Simulation summary

[HSE06 on r2SCAN geometries] low-density a-InGaZnO4 model with ρ = 5.53 g·cm⁻³, Ga atom (bonded to 4 O; 3.95 Å from the defect) at an O vacancy (charge +2; the missing O was bonded to 2 In and 1 Ga; nearest metals In at 2.2 Å, Ga at 2.3 Å, In at 2.4 Å, In at 3.3 Å and Ga at 3.6 Å) (remark: such values missed their lab check; a learned potential made the glass; the sign means little, as η is near 1): NQCC C_Q for Ga-71 = -10.7 MHz
[r2SCAN+rVV10] O-deficient t-ZrO2 (P42/nmc) with 3.12% of O sites vacant and uncompensated, in its most stable orientation for a coherent match to the (111) plane of the polar polymorph under +2% biaxial strain, Zr32O62 supercell: average Bader charge of Zr = 2.62 e, average Bader charge of O = -1.35 e